First-principles data

With optB88-vdW//rev-vdW-DF2, we obtain for the reaction SiBr* + H* → HBr* + Si* on Si-terminated TiSi(210) (axes b < c < a) (remark: the same calculation in rev-vdW-DF2 missed its lab check; only an estimate, as no saddle converged) an activation energy relative to the separately adsorbed reactants of 1.24 eV.
Calculations on the reaction Ru(C6H6)(chd)* → Ru(cyclo[CCHCHCHCHCH])(chd)* + H* on Ru(0001) precovered with 3.8 CO per nm² (1.59 nm² cell, chd: 1,3-cyclohexadiene) with harmonic transition-state theory on r2SCAN+rVV10//rev-vdW-DF2 (remark: the same calculation in rev-vdW-DF2 missed its lab check on clean surfaces' barriers) yield a 200 °C forward rate constant, log10(k/s⁻¹) of 3.7, a 300 °C forward rate constant, log10(k/s⁻¹) of 5.4, a 400 °C forward rate constant, log10(k/s⁻¹) of 6.6 and a log10(k_rev/s⁻¹) at 300 °C, per site at unit coverages of -16.3.
With HSE06 at r2SCAN's lattice, we obtain for a native oxygen interstitial next to hafnium replacing indium in bixbyite In2O3 (q = +1, point group C1) a length of the defect's O-O bond of 1.444 Å.
With transition-state theory on ωB97M-V//r2SCAN+rVV10, we obtain for (2,4-dimethylpentadienyl)(ethylcyclopentadienyl)ruthenium adsorbed on a full inhibitor layer of (dimethylamino)trimethylsilane (bound by SiMe3(NMe2) + H* → SiC3H9* + C2H7N; 0.7 per nm²) on amorphous SiO2 with a methylated surface, used as a model of SiOCH, having 2.8 Si-CH3 and 1.4 OH per square nanometer (1.45 nm² surface unit cell) (remark: not checked against measurements; one patch of a glass that a learned potential made; the slab may have a lower form; with estimated vibrations) a log10 of the first-order rate constant for molecular desorption in s⁻¹ at 150 °C of 10.7 and a log10 of the first-order rate constant for molecular desorption in s⁻¹ at 250 °C of 12.3.
Calculations on gaseous Bi(SiH3)2 (name: bis(silyl)bismuth) with binary-encounter-Bethe (BEB) theory on Hartree-Fock orbitals with an ωB97M-V threshold (remark: not checked against measurements) yield an electron-impact TICS at 8 eV of 0.0708 Å², an electron-impact TICS at 10 eV of 0.760 Å², an electron-impact TICS at 12 eV of 2.12 Å², an electron-impact TICS at 15 eV of 4.42 Å², an electron-impact TICS at 20 eV of 7.99 Å² and an electron-impact TICS at 30 eV of 12.3 Å².
With r2SCAN, we obtain for the V_Al–F complex in cubic Ni3Al (space group Pm-3m) (remark: not checked against measurements; run without spin, though r2SCAN would give the crystal moments) a log₁₀ c_v for 50% F trapping at 100 °C (c_v in vacancies per host atom) of -35.4, a log₁₀ c_v for 50% F trapping at 400 °C (c_v in vacancies per host atom) of -20.7 and a log₁₀ c_v for 50% F trapping at 800 °C (c_v in vacancies per host atom) of -13.9.
With r2SCAN ΔSCF, we obtain for the metal atom (of those within 4 Å) whose 1s level changes most at an O vacancy (charge +2) in non-crystalline In-Ga oxide of metal composition In:Ga = 3:1 (remark: not checked against measurements; a learned potential made the glass; without the cell's charged background, about 0.2 eV higher per unit of positive charge; some sites include a lasting rearrangement of the glass) an average In 3d chemical shift for indium bonded to 5 O (7 sites, relative to the mean indium binding energy in the defect-free film) of 0.20 eV and an average In 3d chemical shift for indium bonded to 6 O (3 sites, relative to the mean indium binding energy in the defect-free film) of 0.34 eV.
With RPBE on r2SCAN+rVV10 geometries, we obtain for a short-circuited TiC(111)/Al0.67Sc0.33N(0001)/TiC(111) capacitor with a wurtzite film and C-terminated electrodes (monodomain film with 8 cation planes, chemically ordered with the minority cation in zigzag chains, lattice mismatch taken up by straining the rocksalt TiC) (remark: the same calculation in r2SCAN+rVV10 missed its lab check; the electrode is strained by up to 7.1%; an electrode reconstructed; an interface reacted; a band edge is near the Fermi level in r2SCAN+rVV10, so carriers may spill into the film; includes any change in the interface's bonding) a change in electron Schottky barrier height on polarization reversal (P away from minus toward the electrode) of 1.41 eV.
With r2SCAN-D4//ωB97X-D3(BJ), we obtain for gaseous Hthd (name: 2,2,6,6-tetramethyl-3,5-heptanedione (enol)) (remark: this method's mean absolute error is over its lab check's limit; more diffuse functions might bind the anion more; the ion is at best metastable; a dipole-bound anion wouldn't show in this basis) an EA_ad of 0.20 eV.
Calculations on the intermediate in the aqueous cleavage of the Ti-N bond of Ti(OH)3-NHTi(OH)3 (a cluster model of the oxidised surface of a nitride of Ti) by HBr (3 further explicit waters, etchant at 1 mol/L, its parts already together, a path on which the metal first binds the new group; at this point: with the bond whole and a new group other than water on the metal) with B3LYP-D4/C-PCM yield a titanium–nitrogen separation along the bond to the leaving group of 2.152 Å, an interatomic distance between Ti and Br in the new bond of 2.579 Å and an angle between the newly formed bond and the leaving-group bond of 146 degrees.
With ωB97X-D3(BJ), we obtain for gaseous ZrCl3(StBu)⁻ (doublet, anion of: (tert-butanethiolato)trichlorozirconium) a maximum Hirshfeld N_α − N_β on one Cl atom of 0.06 and a Hirshfeld spin population on the tert-butanethiolato ligand of 0.11.
With r2SCAN+rVV10, we obtain for cation-anion co-doped Hf0.5Zr0.5O2 (V on 6.25% of metal sites, N on 3.12% of anion sites) in the antipolar orthorhombic Pbca phase (zero pressure, one Hf15Zr15V2O62N2 SQS) an ECN(V) of 3.0, a mean bond length of vanadium atoms of 1.807 Å, an ECN(Hf) of 6.8, a mean bond length of hafnium atoms of 2.133 Å, an ECN(Zr) of 6.8 and a mean bond length of zirconium atoms of 2.145 Å.
Calculations on Dy-doped polar orthorhombic ZrO2 (Pca2₁) with Dy on 12.5% of cation sites and charge-compensating vacancies on 3.12% of O sites (at zero stress, single quasirandom Zr28Dy4O62 supercell without domain walls, tensor axes: 1 long axis, 3 along P (P = 0 in fluorite)) with HSE06 (remark: not checked against measurements; a more distorted form of the stress-free polar phase is lower) yield an elastic constant C44 of 72 GPa, an elastic constant C55 of 63 GPa and an elastic constant C66 of 96 GPa.
With PBEsol, we obtain for B-substituted wurtzite Al0.67Sc0.33N (8.33% cation-site substitution) ((0001) epitaxial film, biaxial strain of 0%, alloy modelled by one Al28Sc16B4N48 SQS, spatially uniform P reversal passing through hexagonal BN-like layers) a spontaneous polarisation along c, taken as half the switched charge of 95.5 μC cm⁻².
With HSE06 on r2SCAN geometries, we obtain for an O atom (bonded to 2 In and 2 Zn at 2.01 to 2.19 Å) in amorphous In-Zn oxide (In:Zn = 1:1) (defect-free, quenched sample 1) (remark: such values missed their lab check; a learned potential made the glass) a ¹⁷O NMR quadrupolar coupling parameter C_Q of 2.71 MHz.
With r2SCAN+rVV10//rev-vdW-DF2, we obtain for *CH2CNH → *CH2CN + *H on the Ni/Si-terminated NiSi(111) facet (remark: not checked against measurements) a ΔE_rxn (species adsorbed separately) of -0.34 eV.